{"formula": "trigonal C6H18Cl2N18NiO4", "sg": "P3", "xc": "r2SCAN+rVV10", "incompressibility [GPa]": 24}
{"formula": "tetragonal Ti2MnRh", "sg": "P4/mmm", "xc": "r2SCAN", "unscreened plasma frequency [eV]": 2.74, "Fermi velocity v_F (rms) [×10⁵ m/s]": 4.65, "product of resistivity and mean free path [×10⁻¹⁶ Ω m²]": 32.3, "minimum plasma frequency [eV]": 2.41, "ħω_p (max) [eV]": 2.89, "resistivity scaling figure of merit ρλ for the best axis [×10⁻¹⁶ Ω m²]": 29.5}